Calculated properties

* N vacancy in a stack of monoclinic ZrO2(010) between TiN(001) electrodes with 5.5 more O per nm², 6-fold Ti-coordinated site in the electrode, 4.3 Å from interface 1, 9.2×10¹³ cm⁻²: r2SCAN (remark: one site in one model; only its sign was checked against measurements) change in the barrier to electrons at the gate electrode (positive when the effective work function goes up) 0.02 eV
* a-Si<sub>3</sub>N<sub>4</sub> with 4.3 NH<sub>2</sub>/nm² and 4.3 NH/nm², (cyclopentadienyl)tris(dimethylamido)hafnium adsorbed on a full inhibitor layer of 2,2,6,6-tetramethyl-3,5-heptanedione (enol) (bound by Hthd + NH2* → C11H19O2* + NH3; 1.7 per nm²), less one molecule per cell,, cell footprint 1.16 nm², gas pressure set to 10 Pa: transition-state theory on rev-vdW-DF2//r²SCAN+rVV10 (remark: not checked against measurements; one patch of a glass that a learned potential made; the reference layer relaxed to a lower form; the slab has a lower form; with estimated vibrations) log10 of the equilibrium fractional coverage by the intact molecule at 250 °C, ignoring reactions -8.2
* O-vacancy defect with 2 added F near the interface of amorphous SiO<sub>2</sub> on amorphous InGaZnO<sub>4</sub>, model 2, d<sub>int</sub> = 1.3 Å (in a-InGaZnO<sub>4</sub>, from interface #2): r2SCAN (remark: one site in one model; a lower structure may be missing; not checked against measurements) passivation reaction energy referenced to F<sub>2</sub> molecules, with the Fermi level at mid-gap of amorphous InGaZnO<sub>4</sub> (negative = exothermic) -6.31 eV, passivation energy, 2 HF in and H<sub>2</sub> out, exothermic < 0, Fermi level at amorphous InGaZnO<sub>4</sub> mid-gap -0.68 eV
* LaF3(0001), ligand transfer F* + SiHCl(CH3)2 → Cl* + SiHF(CH3)2, which hands Cl to a top La atom (originally bonded to 9 F), 1.33 nm² cell: RPBE//r²SCAN+rVV10 (remark: not checked against measurements) energy of adsorption before the reaction step (negative if bound) 0.36 eV, reaction energy from the separated reactants to the separated products -0.18 eV, reaction energy before product desorption, relative to the separated reactants 0.88 eV
* *Ti(CH<sub>3</sub>)Cl → *TiCl + *CH<sub>3</sub> on the Si-terminated (111) facet of C54-TiSi<sub>2</sub>: rev-vdW-DF2 (remark: this method missed its lab check) activation energy (E<sub>a</sub>) relative to the adsorbed reactant state 0.08 eV
* otherwise H-saturated Si(001)(2×1), reaction SiHCl3(g) → SiHCl2* + Cl* (dissociative adsorption) at the two atoms of one dimer (bare Si and bare Si), 2.36 nm² supercell: rev-vdW-DF2//r²SCAN+rVV10 (remark: not checked against measurements) energy of adsorption before reaction, with negative values for bound states -0.38 eV, reaction energy relative to the separated reactants -2.28 eV
* asymmetric 48.2° grain boundary (5 -7 1)/(-1 -1 1) (Σ15) in CsCl-type RuAl: r²SCAN + Landauer transport (remark: this method missed its lab check on pure metals' clean boundaries; a form of nearly equal energy has another resistance) specific resistance (resistance × area) 1.45 fΩ m², mean probability of electron backscattering into the (5 -7 1) grain for incidence from that grain 66.2 %, mean probability of electron backscattering into the (-1 -1 1) grain for incidence from that grain 67.0 %, G/A (Landauer) 0.4589 ×10¹⁵ S/m²
* gas-phase reaction V(iPr)Cl3 → VCl3 + iPr: a collision-limit estimate on ωB97M-V//PBE0-D3(BJ) (remark: not checked against measurements; unsure, as CCSD(T) disagrees) upper-limit estimate of log10(k<sub>∞</sub> / s⁻¹) at T = 200 °C 3.0, upper-limit estimate of log10(k<sub>∞</sub> / s⁻¹) at T = 300 °C 5.8, upper-limit estimate of log10(k<sub>∞</sub> / s⁻¹) at T = 400 °C 7.8